First-principles data

compound & symmetry & method & formation enthalpy [eV per atom] \\
\hline
As4BeMgPb2 & I-4, No. 82 & DFT-HSE06 & -0.15 \\